First-principles data

1. clean Si(111)-2×2 with adatoms, band of the antisymmetric B-H stretch of BH2 bonded to Si (one mode per cell) at the reacting site after the step BH3(g) → BH2* + H* (at an adatom and the nearest rest atom (bare Si and bare Si)), lateral cell size 1.5 nm²: GGA-PBEsol (remark: not checked against measurements; the product may have lower forms) IR intensity per cell with the field normal to the surface 0.0 km/mol
2. chlorinated α-Al2O3(0001), with 5.1 terminal Cl and 5.1 bridging OH per nm², band of the bend of OH bonded to three Al (the higher in wavenumber of 2 such; 7 modes per cell), lateral cell size 1.4 nm²: GGA-PBEsol (remark: not checked against measurements; rough, from few k-points) IR intensity per cell summed over both in-plane directions 2200 km/mol
3. hydroxylated (101) face of α-cristobalite SiO2 with 4.9 OH nm⁻² present as single silanols, band of the bend of OH bonded to Si (mixed with the motion of the slab's own bonds; the 2nd highest in wavenumber of 3 such; one mode per cell) at the reacting site before the step Hf-O-H* + ZrCl4 → Hf-O-ZrCl3* + HCl (earlier: HfCl4 binds at O-H and loses Cl as HCl, then H2O replaces the grafted group's Cl with OH, releasing HCl (three times)), lateral cell size 1.6 nm²: GGA-PBEsol (remark: not checked against measurements) IR intensity per cell with the field normal to the surface 5.0 km/mol
4. β-phase Si3N4 (0001) surface with areal densities of 6.0 NH2/nm² and 6.0 NH/nm², band of the symmetric N-H stretch of NH2 bonded to Hf and Si (one mode per cell) at the reacting site after the step N-H* + Hf(NMe2)4 → N-Hf(NMe2)3* + HNMe2, lateral cell size 1.5 nm²: rev-vdW-DF2 (remark: not checked against measurements; the product may have lower forms) IR intensity per cell with the field normal to the surface 0.0 km/mol
5. hydroxylated (-111) surface of monoclinic HfO2 with 2.3 terminal OH/nm² and 2.3 bridging OH/nm², band of the O-H stretch of hydrogen-bonded OH bonded to two Hf (2 modes per cell) at the reacting site before the step O-H* + HfBr4 → O-HfBr3* + HBr, lateral cell size 1.3 nm²: r²SCAN+rVV10 (remark: not checked against measurements) IR intensity per cell with the field normal to the surface 75 km/mol
6. OH/H-terminated Ge(100)-(2×1) (one of each per dimer, all OH on the same side of the dimer row), band of the bend of GeH bonded to three Ge (2 modes per cell) at the reacting site before the step O-H* + MoO2Cl2 → O-MoO2Cl* + HCl, lateral cell size 1.3 nm²: r²SCAN+rVV10 (remark: not checked against measurements; this method's intensities are noisy on Si and Ge, and weak ones by twofold or more) IR intensity per cell with the field normal to the surface 0.2 km/mol